Computed values

## rhombohedral antimony(III) telluride, substitutional Zr impurity at the Sb site (Zr_Sb), atoms exchanged with reservoirs of the pure elements
HSE06 results
remark: an unsure finite-size correction; a hybrid suits this metal reservoir poorly; not checked against measurements
formation energy with the Fermi level at midgap: -2.32 eV
stable charge state q at midgap EF: 1 e
defect formation energy at the valence band maximum (q = +1): -2.53 eV

## amorphous Si3N4 with 4.3 × 10¹⁴ F/cm² and 4.3 × 10¹⁴ NH/cm², etch step (*N)2SiF2 + HF(g) + HF(g) → (*N)SiF3 + *NH + HF(g) (HF breaking the Si-N back bond, with a second HF as the proton's relay; once the site has reacted with 1 HF), site: Si, initial bonds: F 1.58 Å, F 1.58 Å, N 1.72 Å, N 1.74 Å, bond broken: 1.72 Å, cell area: 1.16 nm²
RPBE//r2SCAN+rVV10 results
remark: not checked against measurements; a better way to the gas may need less; its edge-sharing tetrahedra may be unusually reactive; one patch of a glass that a learned potential made; one site of one small amorphous model; the surface is metastable, as it has a lower form
desorption energy of the gas-phase product: 0.38 eV

## diamond (carbon), vacancy (Vac_C), most stable configuration of each charge state
r2SCAN results
remark: the spin is unsure
trap level Et − Ev (0/−): 1.80 eV
pressure dependence of the (0/-1) level above EV, d(ET − EV)/dP: -1 meV/GPa
pressure coefficient of EC − ε(0/-1): 6 meV/GPa

## a-In-Ga-O (cation ratio In:Ga = 3:1), O atom (bonded to 3 In at 2.07 to 2.18 Å), non-defective cell, melt-quench realization 2
r2SCAN results
remark: such values missed their lab check; a learned potential made the glass
¹⁷O quadrupolar coupling constant C_Q: 2.79 MHz
EFG asymmetry parameter η: 0.68

## W on an inner site of N in free-standing monolayer WSi2N4
HSE06 results
remark: such values missed their lab check
trap level Et − Ev (−/2−): 3.00 eV
trap depth Ec − Et (−/2−): -0.36 eV
(-1/-2) charge transition level relative to the vacuum level: -2.49 eV

## amorphous TiO2 with 4.1 OH per 100 Å² of surface, reaction [C4H9S]* + Ti(NMe2)4 → NMe2* + [C4H9S]Ti(NMe2)3 (Ti(NMe2)4 = tetrakis(dimethylamido)titanium) at a full inhibitor layer of butanethiol (bound by BuSH + OH* → C4H9S* + H2O; 2.7 per nm²), A = 1.46 nm² per cell
HSE06-D3(BJ)//r2SCAN+rVV10 results
remark: not checked against measurements; in the adsorbed product the ligand only bridges to the surface; one patch of a glass that a learned potential made
reaction energy with the products still adsorbed, referenced to the separated reactants: -1.53 eV

## CH3CH(CH2)OH adsorbate on Ir(111)
r2SCAN+rVV10//rev-vdW-DF2 results
remark: the same calculation in rev-vdW-DF2 missed its lab check
formation energy relative to CH4(g), H2O(g) and H2(g): 1.57 eV

## Ru (0001), bare, reaction C2H3O2* → C2H3O* + O* at a full inhibitor layer of acetic acid (bound by AcOH → C2H3O2* + ½ H2; 7.6 per nm²), A = 1.57 nm² per cell
transition-state theory on rev-vdW-DF2//r2SCAN+rVV10 results
remark: r2SCAN+rVV10 missed its lab check on layers' densities and losses; other bonds change too
log10 of the forward rate constant in s⁻¹ at 250 °C: -12.3

## a bilayer of WSSe (Se-W-S from the bottom) on WSe2 in AbA AbA stacking, sites lettered from the bottom, anions in capitals, strained to a common lattice
HSE06-D3(BJ) on r2SCAN+rVV10 geometries results
remark: not checked against measurements; sensitive to the layer spacing, which this method didn't relax
total energy relative to the AbA BcB configuration: 131.82 meV per unit cell

## a-Ga-Zn-O (cation ratio Ga:Zn = 1:5), O atom (neighbours Zn at 1.97 Å (which has 4 O), Ga at 1.97 Å (5 O), Zn at 2.03 Å (5 O); 3.22 Å from the defect) at an O vacancy holding two H (charge 0; as two H on metals; the missing O was bonded to 2 Ga and 1 Zn; nearest metals Ga at 1.7 Å, Zn at 1.9 Å, Ga at 2.9 Å, Zn at 3.4 Å and Zn at 3.6 Å)
HSE06 on r2SCAN geometries results
remark: such values missed their lab check; a learned potential made the glass; includes a lasting rearrangement of the glass
¹⁷O quadrupolar coupling constant C_Q: 5.53 MHz
EFG asymmetry parameter η: 0.44

## SiCl4 adsorbed on α-quartz SiO2(0001) with 9.7 F per nm², coverage 0.70 per nm², intact
HSE06-D3//r2SCAN+rVV10 results
remark: not checked against measurements
ΔE_ads (negative means binding): -0.34 eV

## amorphous InGaZnO4 with a low mass density of 5.53 g cm⁻³, O atom (neighbours Ga at 1.82 Å (which has 4 O), Zn at 1.94 Å (4 O), In at 2.07 Å (4 O); 3.28 Å from the defect) at an O vacancy (charge +1; the missing O was bonded to 2 In and 1 Ga; nearest metals Ga at 1.9 Å, In at 1.9 Å, In at 2.5 Å, Zn at 3.2 Å and In at 3.5 Å)
r2SCAN results
remark: not checked against measurements; a learned potential made the glass; this form is never the stable one in HSE06
one-third of the trace of the ¹⁷O hyperfine tensor: -31.5 MHz
oxygen-17 principal hyperfine parameter A of smallest magnitude: -22.4 MHz
principal ¹⁷O hyperfine coupling constant of intermediate magnitude: -22.5 MHz
largest-magnitude principal component of the oxygen-17 hyperfine interaction: -49.6 MHz

## hydroxylated (-111) surface of monoclinic ZrO2, with 4.5 bridging OH groups per nm², reaction O-H* + HfCl4 → O-HfCl3* + HCl at a full inhibitor layer of aniline (bound by aniline + OH* → C6H6N* + H2O; 2.3 per nm²), A = 1.33 nm² per cell
r2SCAN+rVV10 results
remark: not checked against measurements; an unconfirmed saddle
ETS relative to the separated reactants: -1.72 eV
transition-state energy difference between the inhibited and uninhibited surfaces (inhibited − uninhibited, each at its best site): 0.64 eV

## gallium(III) arsenide (space group F-43m), Mn on Ga's site at the As core of the 90° Shockley partial, Burgers vector 1/6⟨112⟩, line along ⟨110⟩, glide plane (111), core structure: glide set, with the double-period reconstruction, one defect per 16.0 Å of line
HSE06 on r2SCAN geometries results
remark: the same calculation in r2SCAN missed its lab check in Si; includes the potential of a charged line, which depends on the cell
binding energy to the dislocation in charge state -1 (positive = attractive): 0.78 eV

## HfF4(100) with one added HfF4 unit, reaction HfBr2* + F* + SiBr4(g) → HfBr3* + SiFBr3(g) at the added Hf atom (originally bonded to 6 F), 1.52 nm² cell
HSE06-D3(BJ)//r2SCAN+rVV10 results
remark: not checked against measurements
energy of reaction for ligand uptake: -0.25 eV

## antipolar Pbca HfO2 (011) slab in vacuum (8 cation layers), orientation given in the axes of a 10.0 × 5.2 × 5.0 Å cell, both faces clean
r2SCAN+rVV10 results
remark: not checked against measurements
average bond length in cation layer 1 from the surface (averaged over both surfaces): 2.035 Å
average bond length in cation layer 2 from the surface (averaged over both surfaces): 2.126 Å
average bond length in cation layer 3 from the surface (averaged over both surfaces): 2.137 Å
average bond length in cation layer 4 from the surface (averaged over both surfaces): 2.134 Å

## alpha-gallium(III) oxide (space group R-3c), substitutional B impurity at the Ga site (B_Ga), neutral, B relaxed off-center
r2SCAN results
d(B–O) for the 3 closest O neighboring B or its starting site: 1.41 Å
k_stretch(B–O) for the 3 nearest O neighbouring B or its starting site: 16.6 eV/Å²
length of the 4th to 6th shortest B···O contacts among O atoms neighboring B or its site before relaxation: 2.86 Å
k_stretch(B–O) for the 4th–6th closest O to B among those adjacent to it or to its initial site: -1.0 eV/Å²

## an isolated pair of neutral H and Ir atoms, lowest electronic state found, classical scattering by the repulsive part of the potential, by centre-of-mass energy
scalar-relativistic Hartree-Fock results
remark: not checked against measurements
momentum-transfer cross section at 100 eV: 1.18 Å²
momentum-transfer cross section at 300 eV: 0.593 Å²
momentum-transfer cross section at 1000 eV: 0.231 Å²
momentum-transfer cross section at 3000 eV: 0.0854 Å²

## 3-layer stack of GaS in AbbA CaaC AbbA stacking, bottom-up stacking notation, uppercase anions
optB86b-vdW results
remark: not checked against measurements
VBM energy with the top-side vacuum level set to zero: -5.975 eV
conduction-band minimum (CBM) measured from the upper-surface vacuum level: -4.079 eV

## an isolated pair of neutral V and Co atoms, lowest electronic state found, relative to the separate atoms
scalar-relativistic ωB97M-V results
remark: not checked against measurements
E_int at R = 1.8 Å: 0.152 eV

## bare Mo(110), reaction Mo(NMe2)4 → C8H23MoN4* + H* (by C-H scission; Mo(NMe2)4 = tetrakis(dimethylamido)molybdenum) at a full inhibitor layer of acetylacetone (enol) (bound by Hacac → C5H7O2* + ½ H2; 3.3 per nm²), less one molecule per cell,, 1.54 nm² cell
optB88-vdW//r2SCAN+rVV10 results
remark: not checked against measurements; an unconfirmed saddle
ETS relative to the separated reactants: -0.09 eV
activation barrier from the adsorbed state: 1.04 eV
transition-state energy difference between the inhibited and uninhibited surfaces (inhibited − uninhibited, each at its best site): 3.33 eV

## initially bare Ge(100), with buckled dimers (p(2×2)), after adsorbing 3.1 HCl per nm², 1.28 nm² cell
r2SCAN+rVV10 results
⟨q_Bader⟩ before modification, surface Ge sites taking up 1 added Cl: 0.10 e
mean net atomic charge (Bader) after modification, surface Ge with 1 added Cl neighbors: 0.48 e
pre-modification average Ge–Ge back-bond distance (bonds that remain unbroken) at surface Ge sites that bind 1 added Cl: 2.529 Å
mean bond distance from surface Ge carrying 1 added Cl to its back-bonded Ge neighbours, intact bonds, after modification: 2.469 Å

## gas-phase reaction ScCp2(OSiMe3) → ScCp2 + OSiMe3
CCSD(T)//PBE0-D3(BJ) results
remark: not checked against measurements
bond dissociation enthalpy (BDE) at 298 K: 540.7 kJ/mol

## clean InP(110), surface In atom (bonded to 3 P, and to Cl of the adsorbate; 0.3 Å below the adsorbate-free surface's top heavy atom) beside reacted HCl (split into Cl (on In) and H (on P)), adsorbed at an areal density of 0.68/nm²
PBEsol ΔSCF on r2SCAN+rVV10 geometries results
remark: its lab check passed, but had no case like this; its calibration, in a metal, may not carry over; other products may be lower
In 3d5/2 core ionization energy (relative to the vacuum level of the surface with no adsorbate, calibrated using one experimental peak): 448.82 eV

## MoI4* + SiH3* → MoI3* + SiH3I* on tetragonal MoSi2(112) (Si termination)
rev-vdW-DF2 results
remark: this method missed its lab check; a lower path, on which other bonds change too, may exist; no saddle, as the path falls straight to the products; further bonds break past the saddle
top of the proposed energy profile, referenced to the individually adsorbed reactants: 0.28 eV

## single gas-phase pair of neutral Y and Cd atoms, lowest unrestricted SCF solution located
scalar-relativistic CCSD(T) results
remark: less sure, as one determinant describes the pair poorly; unlike r2SCAN's
net number of unpaired spins at a separation of 2.4 Å: 1

## the asymmetric 96° grain boundary (1 1 -3)/(-1 2 0) in C54 TiSi2, with a the shortest axis and c the longest
PBEsol + Landauer transport results
remark: the same calculation in r2SCAN missed its lab check on pure metals' clean boundaries; a lower structure may exist
Sharvin-corrected specific resistance: 2.32 fΩ m²
mean electron reflection probability for incidence from the (1 1 -3) grain: 57.5 %
mean electron reflection probability for incidence from the (-1 2 0) grain: 60.3 %
area-normalised Landauer conductance, G/A: 0.2534 ×10¹⁵ S/m²

## 2H-molybdenum disulphide (space group P63/mmc), C–vacancy defect pair (C_S–Vac_S), 2H polytype, at the measured lattice, charge -2, C3v symmetry, local vibrational mode: the 2nd highest of 2
HSE06 results
ω_harm: 523 cm^-1

## SiBr(CH3)3 adsorbed on W(110)
r2SCAN+rVV10//rev-vdW-DF2 results
remark: the same calculation in rev-vdW-DF2 missed its lab check
binding energy to the surface (negative if bound): -0.89 eV
formation energy relative to CH4(g), SiH4(g), HBr(g) and H2(g): -1.21 eV

## formation of the SbOCl⁺/Cl⁻ ion pair in electron collisions with free SbOCl2 molecules
CCSD(T)//ωB97X-D3(BJ) results
remark: not checked against measurements
thermodynamic threshold energy at 0 K: 8.13 eV

## cobalt aluminide (space group Pm-3m), free-standing 0.8 nm thick (110) film, thickness of 4 atomic planes
PBEsol results
Fermi-level DOS per atom: 0.711 states/(eV atom)

## transition state of the gas-phase reaction HfCp2Cl2 + SiH(NH2)3 → HfHCp2Cl + SiCl(NH2)3, singlet path; second reactant: a molecular model of a hydride on nitride; surface modeled: silicon nitride
ωB97X-D3(BJ) results
breaking hafnium–chlorine bond distance: 2.70 Å
Mayer bond order for the Hf-Cl bond being cleaved: 0.37
breaking silicon–hydrogen bond distance: 2.15 Å
Mayer bond order for the Si-H bond being cleaved: 0.16
bond-forming Hf···H distance: 1.88 Å
Mayer's bond order for the nascent hafnium-hydrogen bond: 0.73